First-principles data

At the r²SCAN+U shifted to the HSE06 gap level, BaCaWF₇ (P2₁/c) shows a direct-transition absorption onset at α = 1 × 10⁴ cm⁻¹ of 5.41 eV, a computed absorption edge offset above E_g of 1.61 eV, a direct-transition absorption onset at α = 10 × 10⁴ cm⁻¹ of 8.28 eV, a direct absorption coefficient at 589 nm of 0.00 per μm and a theoretical maximum power conversion efficiency of a 0.5 μm thick solar cell from direct absorption of 0.0 %.
At the r2SCAN level, Ta₅VFe₄ (P4/mmm) shows a Re(ε) at 633 nm of 2.7 and an Im(ε) at 633 nm of 26.
According to r²SCAN+rVV10, Tl5Al3Se8 (P-42m) has a formation energy per atom of -0.74 eV atom⁻¹.
At the r²SCAN+U level, Ni2VBO6 (Pnma) shows an average atomic basin volume of nickel from Bader analysis of 8.5 Å^3, an average atomic basin volume of vanadium from Bader analysis of 6.5 Å^3, an average atomic basin volume of boron from Bader analysis of 1.2 Å^3 and an average atomic basin volume of oxygen from Bader analysis of 11.1 Å^3.
According to r²SCAN with spin–orbit coupling, RbNaZrS3 (C2/c) has a spin splitting ΔE_VB of 0.00 meV, a coefficient α of the SOC-induced valence-band spin splitting of 0.00 eV Å, a spin splitting of the conduction band of 0.00 meV and a spin-splitting strength α in the conduction band of 0.00 eV Å.
At the HSE06 level, Li₄ZnMnO₆ (C2) shows a computed band gap of 1.09 eV.
According to r2SCAN, CuTaF6 (R-3) has a bandgap (r2SCAN, SOC not included) of 1.33 eV.
According to r2SCAN, Ti5Rh4Pt (P4/mmm) has a mean atomic volume of 14.9 Å³ per atom.